Computed values

Sc3IrC4 (space group Immm) by r²SCAN, from the optical spectrum → free-carrier plasma energy 3.69 eV